Computed values

HSE06 gives the tetragonal Ni2AuIn2(101) surface (No. 127) (film 12.0 angstroms in thickness) a work function of 4.28 eV. BEEF-vdW predicts that a (100) surface slab of TaW4Mo4 (slab thickness of about 10 Å, surface indexed in the ordered cell) has a work function of 4.34 eV. PBEsol gives a (101) surface slab of LaRu2Sb2 (slab thickness of about 8 Å, surface indexed in the ordered cell) a work function of 4.54 eV. WC gives a (100) film of MgHfZn (about 8 Å thick, with Ca for the outermost Mg) a work function of 2.23 eV. LDA gives the hexagonal SrAl2(11-20) surface (No. 191) (film 11.6 angstroms in thickness) a work function of 3.88 eV. r2SCAN predicts that the monoclinic ZrTa8Nb2(001) surface (No. 12) (film 14.3 angstroms in thickness) has a work function of 3.78 eV. LDA predicts that the orthorhombic CaIr2B2(010) surface (No. 70) (film 9.2 angstroms in thickness) has a work function of 4.71 eV. PBEsol gives the trigonal HfWN(11-20) surface (No. 156) (film 4.7 angstroms in thickness) a work function of 3.19 eV.